Simulation summary

Calculations on rhombohedral LaAgOSe (R-3m, no. 166) with DFT (r2SCAN) yield a volume of 20.8 Å³/atom.
Calculations on hexagonal hafnium ditelluride (HfTe2) (P63mc, no. 186) with r²SCAN+rVV10 yield an energy of formation of -0.97 eV/atom.